At the transition-state theory on HSE06-D3(BJ)//r²SCAN+rVV10 with a ωB97M-V cluster correction level, the reaction O-SiMe2(OMe)* + H2O → O-SiMe2(OH)* + MeOH (co-reactant's ligand exchange; following O-H* + SiMe2(OMe)2 → O-SiMe2(OMe)* + MeOH; the grafted Si is bonded to one O of the surface) on (101) surface of α-cristobalite SiO2 with 4.9 Q³ silanols per nm² (1.63 nm² supercell) (remark: r2SCAN+rVV10 missed its lab check on barriers; a higher saddle may lie on the way) shows a log10 of the rate constant of crossing the barrier in s⁻¹ (from the adsorbed state, 300 °C) of -0.5 and a log10 of the rate constant of crossing the barrier in s⁻¹ (from the adsorbed state, 400 °C) of 1.3.